DFT results

Task: estimate the r2SCAN meta-GGA result for an O atom (bonded to 1 In and 2 Ga; to 2 In and 2 Ga without the defect; 3.09 Å from the defect) at an O vacancy (charge 0; the missing O was bonded to 3 In; nearest metals In at 1.4 Å, In at 2.1 Å, In at 2.2 Å, Ga at 3.1 Å and Zn at 3.3 Å) in amorphous InGaZnO_x (In/Ga/Zn molar ratio 2/3/1) (remark: such values missed their lab check; a learned potential made the glass).
Answer: C_Q (e²qQ/h) of ¹⁷O 4.78 MHz and electric field gradient asymmetry parameter 0.40

Q: What does r2SCAN meta-GGA give for an O atom (bonded to 3 Ga; 3.24 Å from the defect) at interstitial H (charge -1; as H on metal; nearest metals Ga at 1.6 Å, Ga at 2.5 Å, Ga at 3.0 Å, Ga at 3.2 Å and Ga at 3.3 Å) in amorphous Ga2O3 (remark: such values missed their lab check; a learned potential made the glass; usually not the lowest form at this charge; includes a lasting rearrangement of the glass)?
A: The C_Q (e²qQ/h) of ¹⁷O is 5.35 MHz and the electric field gradient asymmetry parameter is 0.49.

Q: What does HSE06 on r2SCAN geometries give for an O atom (bonded to 2 In and 2 Zn; 3.46 Å from the defect) at an O vacancy with one H 3.3 Å away (charge -1; as H on metal; the missing O was bonded to 2 In and 2 Zn; the metals nearest to the vacant site are In at 1.6 Å, Zn at 1.8 Å, Zn at 2.0 Å, Zn at 2.3 Å and Zn at 3.6 Å) in amorphous InGaZnO_x (In/Ga/Zn molar ratio 5/1/6) (remark: such values missed their lab check; a learned potential made the glass; it may ionize in a larger cell; metals trap two of the electrons, and in HSE06 such forms are almost never as stable as charge +1)?
A: The C_Q (e²qQ/h) of ¹⁷O is 3.86 MHz.

Task: estimate the r2SCAN meta-GGA result for an O atom (bonded to 3 In at 2.05 to 2.13 Å) in amorphous InGaO_x (In/Ga = 3/1) (defect-free, melt-quenched sample 6) (remark: such values missed their lab check; a learned potential made the glass).
Answer: C_Q (e²qQ/h) of ¹⁷O 4.76 MHz and electric field gradient asymmetry parameter 0.27

Q: What does r2SCAN meta-GGA give for an O atom (bonded to 2 Ga and 2 Zn at 1.83 to 2.14 Å) in amorphous InGaZnO_x (In/Ga/Zn molar ratio 1/4/1) (defect-free, melt-quenched sample 5) (remark: such values missed their lab check; a learned potential made the glass)?
A: The C_Q (e²qQ/h) of ¹⁷O is -2.72 MHz and the electric field gradient asymmetry parameter is 0.74.

Task: estimate the r2SCAN meta-GGA result for an O atom (bonded to 3 Ga and 1 Zn at 1.94 to 2.09 Å) in amorphous Ga-Zn oxide (Ga:Zn = 2:1) (defect-free, quenched sample 6) (remark: such values missed their lab check; a learned potential made the glass; the sign means little, as η is near 1).
Answer: C_Q (e²qQ/h) of ¹⁷O 2.89 MHz and electric field gradient asymmetry parameter 1

Task: estimate the r2SCAN meta-GGA result for an O atom (bonded to 1 Ga and 2 Zn at 1.81 to 1.91 Å) in amorphous GaZnO_x (Ga/Zn = 1/1) (defect-free, melt-quenched sample 8) (remark: such values missed their lab check; a learned potential made the glass).
Answer: C_Q (e²qQ/h) of ¹⁷O 4.88 MHz and electric field gradient asymmetry parameter 0.28

Task: estimate the HSE06 on r2SCAN geometries result for an O atom (bonded to 1 In, 1 Ga and 2 Zn; 3.13 Å from the defect) at an O vacancy holding one H (charge +1; as H on metal; the missing O was bonded to 2 In and 2 Zn; nearest metals Zn at 1.7 Å, In at 2.2 Å, In at 2.5 Å, Zn at 2.7 Å and Ga at 3.2 Å) in amorphous InGaZnO_x (In/Ga/Zn molar ratio 1/1/2) (remark: such values missed their lab check; a learned potential made the glass).
Answer: C_Q (e²qQ/h) of ¹⁷O 1.98 MHz

Q: What does LAK on r2SCAN geometries give for an O atom (bonded to 2 In and 2 Ga; to 2 In and 1 Ga without the defect; 3.68 Å from the defect) at interstitial H (charge -1; as H on metal; nearest metals In at 1.8 Å, In at 2.0 Å, Ga at 2.4 Å, Ga at 3.3 Å and Ga at 3.6 Å) in amorphous InGaO_x (In/Ga = 2/1) (remark: such values missed their lab check; a learned potential made the glass; usually not the lowest form at this charge)?
A: The C_Q (e²qQ/h) of ¹⁷O is 1.95 MHz.

Q: What does r2SCAN meta-GGA give for an O atom (bonded to 1 In and 3 Zn at 1.93 to 2.14 Å) in amorphous InZnO_x (In/Zn = 2/1) (defect-free, melt-quenched sample 8) (remark: such values missed their lab check; a learned potential made the glass)?
A: The C_Q (e²qQ/h) of ¹⁷O is 2.19 MHz and the electric field gradient asymmetry parameter is 0.41.

Task: estimate the r2SCAN meta-GGA result for an O atom (bonded to 4 Zn at 1.96 to 2.06 Å) (the lower in coupling of 2 such) in amorphous GaZnO_x (Ga/Zn = 1/5) (defect-free, melt-quenched sample 5) (remark: such values missed their lab check; a learned potential made the glass).
Answer: C_Q (e²qQ/h) of ¹⁷O 2.15 MHz and electric field gradient asymmetry parameter 0.57

Q: What does r2SCAN meta-GGA give for an O atom (bonded to 4 In at 2.18 to 2.31 Å) in amorphous InGaO_x (In/Ga = 1/2) (defect-free, melt-quenched sample 8) (remark: such values missed their lab check; a learned potential made the glass)?
A: The C_Q (e²qQ/h) of ¹⁷O is 4.69 MHz and the electric field gradient asymmetry parameter is 0.17.

Q: What does HSE06 on r2SCAN geometries give for an O atom (bonded to 3 In and 1 Ga; 2.36 Å from the defect) at an O vacancy (charge +2; the missing O was bonded to 1 In and 2 Ga; nearest metals Ga at 2.2 Å, Ga at 2.3 Å, In at 2.5 Å, Ga at 2.8 Å and Ga at 3.6 Å) in amorphous InGaO_x (In/Ga = 1/1) (remark: such values missed their lab check; a learned potential made the glass; the sign means little, as η is near 1)?
A: The C_Q (e²qQ/h) of ¹⁷O is -3.56 MHz.

Task: estimate the r2SCAN meta-GGA result for an O atom (bonded to 2 Ga and 2 Zn at 1.83 to 2.36 Å) in amorphous InGaZnO_x (In/Ga/Zn molar ratio 1/2/1) (defect-free, melt-quenched sample 7) (remark: such values missed their lab check; a learned potential made the glass; the sign means little, as η is near 1).
Answer: C_Q (e²qQ/h) of ¹⁷O 3.62 MHz and electric field gradient asymmetry parameter 0.91

Q: What does HSE06 on r2SCAN geometries give for an O atom (bonded to 3 Ga; 3.09 Å from the defect) at an O vacancy (charge 0; the missing O was bonded to 4 Ga; nearest metals Ga at 1.9 Å, Ga at 1.9 Å, Ga at 2.4 Å, Ga at 2.8 Å and Ga at 3.1 Å) in amorphous InGaO_x (In/Ga = 1/5) (remark: such values missed their lab check; a learned potential made the glass; includes a lasting rearrangement of the glass)?
A: The C_Q (e²qQ/h) of ¹⁷O is 5.63 MHz.

Q: What does LAK on r2SCAN geometries give for an O atom (bonded to 2 Ga and 1 Zn; 3.72 Å from the defect) at an O vacancy (charge +2; the missing O was bonded to 3 Ga; nearest metals Ga at 1.8 Å, Ga at 2.4 Å, Ga at 2.6 Å, Ga at 2.9 Å and Ga at 3.3 Å) in amorphous GaZnO_x (Ga/Zn = 5/1) (remark: such values missed their lab check; a learned potential made the glass; includes a lasting rearrangement of the glass)?
A: The C_Q (e²qQ/h) of ¹⁷O is 4.86 MHz.

Task: estimate the r2SCAN meta-GGA result for an O atom (bonded to 1 In, 1 Ga and 2 Zn; 3.33 Å from the defect) at an O vacancy with one H 6.8 Å away (charge +1; as H on metal; the missing O was bonded to 2 In, 1 Ga and 1 Zn; the metals nearest to the vacant site are Zn at 1.9 Å, In at 1.9 Å, Ga at 2.3 Å, In at 2.5 Å and In at 3.4 Å) in amorphous InGaZnO_x (In/Ga/Zn molar ratio 3/2/1) (remark: such values missed their lab check; a learned potential made the glass; includes a lasting rearrangement of the glass).
Answer: C_Q (e²qQ/h) of ¹⁷O 2.02 MHz and electric field gradient asymmetry parameter 0.34

Task: estimate the LAK on r2SCAN geometries result for an O atom (bonded to 4 In; 2.87 Å from the defect) at an O vacancy (charge 0; the missing O was bonded to 1 In and 2 Zn; nearest metals Zn at 1.6 Å, Zn at 1.6 Å, In at 1.8 Å, In at 3.1 Å and In at 3.6 Å) in amorphous InZnO_x (In/Zn = 5/1) (remark: such values missed their lab check; a learned potential made the glass).
Answer: C_Q (e²qQ/h) of ¹⁷O -1.43 MHz

Q: What does r2SCAN meta-GGA give for an O atom (bonded to 2 In, 1 Ga and 1 Zn; 3.17 Å from the defect) at interstitial H (charge -1; as H on metal; nearest metals Zn at 1.6 Å, In at 2.0 Å, In at 2.7 Å, Ga at 3.1 Å and In at 3.4 Å) in amorphous InGaZnO_x (In/Ga/Zn molar ratio 3/1/1) (remark: such values missed their lab check; a learned potential made the glass; usually not the lowest form at this charge)?
A: The C_Q (e²qQ/h) of ¹⁷O is 3.45 MHz and the electric field gradient asymmetry parameter is 0.81.

Task: estimate the r2SCAN meta-GGA result for an O atom (bonded to 1 In and 2 Ga; to 1 In, 2 Ga and 1 Zn without the defect; 2.52 Å from the defect) at interstitial H (charge +1; as a hydroxyl; nearest metals In at 2.7 Å, In at 2.8 Å, In at 3.0 Å, Ga at 3.2 Å and Ga at 3.3 Å) in low-density amorphous InGaZnO4 (5.53 g/cm³) (remark: such values missed their lab check; a learned potential made the glass; includes a lasting rearrangement of the glass).
Answer: C_Q (e²qQ/h) of ¹⁷O 6.14 MHz and electric field gradient asymmetry parameter 0.25

Q: What does r2SCAN meta-GGA give for an O atom (bonded to 1 Ga and 2 Zn; 3.03 Å from the defect) at an O vacancy (charge 0; the missing O was bonded to 4 Zn; nearest metals Zn at 1.6 Å, Zn at 1.8 Å, Zn at 1.9 Å, Zn at 2.6 Å and Ga at 3.5 Å) in amorphous In-Ga-Zn oxide (In:Ga:Zn = 1:3:6) (remark: such values missed their lab check; a learned potential made the glass)?
A: The C_Q (e²qQ/h) of ¹⁷O is 4.63 MHz and the electric field gradient asymmetry parameter is 0.02.

Q: What does LAK on r2SCAN geometries give for an O atom (bonded to 1 Ga and 2 Zn; 3.60 Å from the defect) at an O vacancy holding two H (charge +2; as one H on metal and a hydroxyl; the missing O was bonded to 2 Ga and 1 Zn; nearest metals Ga at 1.9 Å, Ga at 1.9 Å, Ga at 2.9 Å, Zn at 3.0 Å and Zn at 3.3 Å) in amorphous GaZnO_x (Ga/Zn = 1/2) (remark: such values missed their lab check; a learned potential made the glass)?
A: The C_Q (e²qQ/h) of ¹⁷O is 4.21 MHz.